| Crystal | Space group | System | Functional | Remark | Result |
|---|---|---|---|---|---|
| amorphous Hf2Si2O5N2 | - | reaction Hf-N + H2O → Hf-OH + H-N of one molecule with one Hf-N bond, at one 2.12 Å bond picked as typical, with the attacked Hf bonded to 3 O and 2 N, and the leaving N to 1 Si and 2 Hf at angles of 99° and 135° to the bond | PBE0-D3(BJ) on r²SCAN+rVV10 geometries | a learned potential made the glass; the attacked bond doesn't fully break | calculated electronic gap of the cell at k = 0 in the transition state (TS) 4.98 eV; calculated Γ-point band gap of the product supercell 4.97 eV |
| Ag2Ge2Sr | I4/mmm, tetragonal | r²SCAN geometry | r²SCAN + Boltzmann transport with a constant mean free path | this method missed its lab check; the bands' parts of the mean Hall coefficient nearly cancel, so unequal scattering could change even its sign | apparent carrier concentration from the magnitude of the mean Hall coefficient at 295 K 72.6 ×10²² cm⁻³; Hall mobility at 295 K normalized to a 1 nm mean free path 0.0541 cm² V⁻¹ s⁻¹ |
| isolated system of one neutral cesium atom and one neutral tantalum atom | - | lowest-energy state found, with respect to the isolated atoms | scalar-relativistic Hartree-Fock | not checked against measurements | pair interaction energy at an interatomic distance of 0.4 Å 8536.1 eV; pair interaction energy at an interatomic distance of 0.45 Å 5902.6 eV; pair interaction energy at an interatomic distance of 0.5 Å 4221.2 eV; pair interaction energy at an interatomic distance of 0.6 Å 2322.6 eV; pair interaction energy at an interatomic distance of 0.7 Å 1339.4 eV; pair interaction energy at an interatomic distance of 0.8 Å 801.8 eV |
| gas-phase dissociation Zn(NHtBu)2 → Zn(NHtBu) + NHtBu | - | - | B2GP-PLYP-D3(BJ)//ωB97X-D3(BJ) | not checked against measurements | 0 K bond dissociation energy 3.43 eV |
| pristine Mo(110) | - | surface Mo atom (bonded to 10 Mo, and to 2 F and W of the adsorbate; 0.1 Å below the adsorbate-free surface's top heavy atom) beside intact adsorbed WF6, at a coverage of 0.89/nm² | r²SCAN ΔSCF on r²SCAN+rVV10 geometries | its lab check passed, but had no case like this; partly dissociated, with a bond stretched by over 18%; at best metastable, as a reacted form is lower | Mo 3d5/2 core-level binding energy (CLBE, Fermi-level reference, aligned to one measured peak) 227.91 eV; Mo 3d5/2 chemical shift referenced to the substrate's own Mo 3d5/2 line 0.01 eV; initial-state component of the Mo 3d5/2 binding energy shift with respect to the substrate line 0.05 eV; final-state contribution to the Mo 3d5/2 core-level shift relative to the substrate peak -0.04 eV |
| bare CoSi2(111), ending in a Si-Co-Si trilayer | - | surface Co atom (bonded to 7 Si, and to Al of the adsorbate; 0.6 Å below the adsorbate-free surface's top heavy atom; one of 3 alike) beside reacted AlMe3 (split into CH3Al (on Co and Si) and 2 × CH3 (on Si)), coverage 0.91 per nm² | RPBE ΔSCF on r²SCAN+rVV10 geometries | its lab check passed, but had no case like this; other products may be lower | Co 2p3/2 chemical shift referenced to the substrate's own Co 2p3/2 line -0.32 eV |
| diiridium phosphide | Fm-3m, cubic | - | r²SCAN + Boltzmann transport | this method missed its lab check; the lattice has imaginary phonons at 295 K in one or more functionals | phonon-limited electrical resistivity at 295 K 3.78 uOhm cm; phonon-limited electrical resistivity at 373 K 4.89 uOhm cm; phonon-limited electrical resistivity at 673 K 9.10 uOhm cm |
| amorphous In-Ga-Zn-O (In:Ga:Zn = 3:1:2) | - | In atom (neighbours O at 2.07, 2.08, 2.13, 2.20, 2.30 and 2.57 Å; nearest metal Ga at 3.34 Å; 2.49 Å from the defect) at interstitial H (charge +1; as a hydroxyl; nearest metals Zn at 2.4 Å, In at 2.5 Å, In at 2.7 Å, Ga at 3.0 Å and In at 3.0 Å) | DFT (r2SCAN) | not checked against measurements; a learned potential made the glass; without the cell's charged background, about 0.2 eV higher per unit of positive charge; with the core hole its sign may differ | initial-state chemical shift of the In 1s binding energy from its mean in the defect-free film -0.07 eV; initial-state chemical shift of the In 1s XPS binding energy from the same atom's defect-free value 0.35 eV |
| gaseous MoCp(NO) | - | name: (cyclopentadienyl)(nitrosyl)molybdenum | ωB97X-D3(BJ) | a ground state's spin is unsure | stockholder (Hirshfeld) charge on Mo 0.45 e; Cp ligand charge (Hirshfeld) -0.08 e; Hirshfeld charge on the nitrosyl ligand -0.37 e; unpaired spin population on molybdenum from Hirshfeld analysis 2.11; Hirshfeld spin density on the cyclopentadienyl ligand 0.23; Hirshfeld spin population on the nitrosyl ligand -0.34 |
| (Ga, Nb) co-doped monoclinic HfO2 (P21/c) with 12.5% Ga and 12.5% Nb on the cation sites | - | σ = 0, single SQS configuration, Hf24Ga4Nb4O64 | HSE06 on r²SCAN+rVV10 geometries | not checked against measurements | calculated energy band gap (counting any defect levels) 4.41 eV |
| reaction Ru(PhEt)(chd)* + O* → Ru(PhEt)* + cyclo[CH(O)CH2CH2CHCHCH]* on Ru(0001) | - | PhEt: ethylbenzene, chd: 1,3-cyclohexadiene | RPBE//rev-vdW-DF2 | the path may rise further; only an estimate, as no saddle converged | activation energy Ea (reference: reactants adsorbed separately) 1.30 eV |
| polar orthorhombic Hf0.5Zr0.5O2 (space group Pca2₁) | - | (111) film, 0% epitaxial strain, one Hf16Zr16O64 SQS supercell | DFT (r2SCAN) | not checked against measurements | unit-cell dimension a 5.265 angstrom; unit-cell dimension along the b axis 5.052 angstrom; c-axis lattice parameter 5.078 angstrom |